DFT results

Formula; Space group; Case; Theory; Remark; Result
Chevrel phase LiMo6Se8; R-3; r2SCAN structure; PBEsol + Boltzmann transport with a constant mean free path; not checked against measurements; "orbital magnetoresistance with the field perpendicular to the current (three-axis average, field × mean free path = 100 T nm) 1.3 %; orbital magnetoresistance with the field perpendicular to the current (three-axis average, field × mean free path = 1000 T nm) 42 %; orbital Δρ/ρ (B ∥ I, three-axis average, Bℓ = 100 T nm) 0.82 %; orbital Δρ/ρ (B ∥ I, three-axis average, Bℓ = 1000 T nm) 21 %"
alpha-quartz silicon(IV) oxide; P3_221; Si vacancy (V_{Si}), charge -4, atom: Si with 4 O at 1.54 to 1.67 Å, 3.0 Å from the defect; PBEsol ΔSCF on r2SCAN geometries; "such values missed their lab check; an unsure alignment; the frozen core may make Si's shifts 10 to 20% too large"; Si 2p binding energy shift with respect to the pristine bulk -4.24 eV
tetragonal Cu4 K1 Se3; P4/mmm; after r2SCAN structural relaxation; HSE06 + Boltzmann transport with a constant relaxation time; "the same calculation in r2SCAN missed its lab check on Hall coefficients for a constant mean free path; so anisotropic that a polycrystal's value can lie far from the mean"; "ordinary low-field Hall coefficient RH for B ∥ a at 295 K (negative for electrons) 10.8 ×10⁻¹⁰ m³/C; low-field ordinary Hall coefficient RH at 295 K for B ∥ c 3.89 ×10⁻¹⁰ m³/C; ordinary RH at 295 K (low-field limit, directional average, negative if electron-like) 8.50 ×10⁻¹⁰ m³/C"
Cl-atom loss on electron ionization of gaseous AlCl(SH) (products: Al(SH)⁺ + Cl + 2 e⁻); -; -; B2GP-PLYP-D3(BJ)//ωB97X-D3(BJ); not checked against measurements; thermodynamic energy threshold E_thr at 0 K 11.76 eV
Cu adatom on Cu(110), ε_biax = −1.5%; -; -; transition-state theory on r2SCAN+rVV10; not checked against measurements; "hopping rate per path in the second easiest direction at 25 °C 3.9e-10 s⁻¹; hopping rate per path in the second easiest direction at 100 °C 1e-05 s⁻¹; hopping rate per path in the second easiest direction at 250 °C 1.1 s⁻¹; hopping rate per path in the second easiest direction at 400 °C 720 s⁻¹"
(01-12) GaF3 at the fivefold site; -; ligand transfer F* + SiCl2(CH3)2 → Cl* + SiFCl(CH3)2, which hands Cl to a top Ga atom (originally bonded to 5 F), A = 2.01 nm² per surface cell; r2SCAN+rVV10; -; "ZPE correction to the activation energy from the adsorbed state -0.01 eV; zero-point correction to the apparent activation barrier, measured from the separated reactants 0.02 eV; zero-point vibrational energy correction to the adsorption energy before reaction 0.03 eV"
a single Ir adatom on Ru(10-10); -; -; RPBE; "the same calculation in r2SCAN+rVV10 missed its lab check on barriers; the slab's magnetism may be an artefact"; "ΔE_hop, easy direction 0.551 eV; adatom migration barrier for hopping in the second most favourable direction 1.108 eV; Ea for exchange with a surface atom 1.693 eV"
β-Si3N4(0001) with NH2 and NH coverages of 6.0 and 6.0 nm⁻²; -; "band of the symmetric N-C stretch of CH3 bonded to N (mixed with the rock of CH3 bonded to N; 2 modes per cell) at the reacting site after the step N-H* + SiMe2(NMe2)2 → N-SiMe(NMe2)2* + CH4, A_cell = 1.5 nm²"; rev-vdW-DF2; "such values missed their lab check in r2SCAN+rVV10; the product may have lower forms"; intensity-weighted mean harmonic frequency 969 cm⁻¹
the gas-phase reaction Zr(OMe)3(OtBu) → Zr(OH)(OMe)3 + Me2C=CH2; -; -; CCSD(T)//PBE0-D3(BJ); not checked against measurements; one-step enthalpy of the transition state relative to the reactants at 298 K 261.9 kJ/mol
the reaction Co(acac)2* → Co(CH3C(O)CHC(CH2)O)(acac)* + H* on Si-terminated CoSi2(111); -; acac: acetylacetonate; RPBE//rev-vdW-DF2; the reactant is unbound in this method, so this means little; activation energy (Ea) relative to the adsorbed reactant state 0.36 eV
unpassivated silicon (100) in the p(2×2) tilted-dimer structure; -; "C atom (in C4H13N2Si; bonded to 3 H and N; C-N 1.49 Å; one of 3 alike) of reacted SiH(NMe2)3 (split into C4H13N2Si (on Si) and C2H6N (on Si)), adsorbed at a surface density of 0.85 × 10¹⁴ per cm²"; HSE06 ΔSCF on r2SCAN+rVV10 geometries; "not checked against measurements; other products may be lower"; C 1s XPS chemical shift vs. gas-phase SiH[N(CH3)2]3 (C bonded to 3 H and N) 0.34 eV
reaction Al(CH3CH(CH2)CH3)(EtCp)* → Al(CH3CH(CH2)CH3)* + (EtCp)* on Al/Ir-terminated IrAl(110); -; -; harmonic transition-state theory on rev-vdW-DF2; this method missed its lab check on barriers; "log10 of the forward rate constant in s⁻¹ at 200 °C 10.4; log10 of the forward rate constant in s⁻¹ at 300 °C 11.0; log10 of the forward rate constant in s⁻¹ at 400 °C 11.3; log10 of the site-normalized backward rate constant in s⁻¹ at unit coverages, 300 °C 9.8"